Simulation summary

AM05 run on ordered Zr₀.₅Ti₀.₅Ni₃ (space group Cmmm, No. 65) finished: electronic density of states near the Fermi level (within about 0.4 eV) = 0.970 states/eV per atom
SG4 run on InRu₃V₂ (space group P4/mmm, No. 123) finished: electronic density of states near the Fermi level (within about 0.4 eV) = 0.983 states/eV per atom
DFT (PBEsol) run on MgO₂ZnZr₆ (space group Fm3̄m, No. 225) finished: electronic density of states near the Fermi level (within about 0.4 eV) = 0.921 states/eV per atom, VRH shear modulus G = 22.85 GPa, Young's modulus (Voigt–Reuss–Hill average) = 64.90 GPa, maximum zone-centre vibrational frequency of the computational cell = 509.2 cm^-1, VRH Poisson's ratio = 0.420, v_L (polycrystal) = 5.080 km s⁻¹
hybrid DFT (HSE06) run on C₅SiTi₄W₂ (space group P3m1, No. 156), lattice parameters set to W₂Mo₄C₅Si values finished: electronic density of states near the Fermi level (within about 0.4 eV) = 0.363 states/eV per atom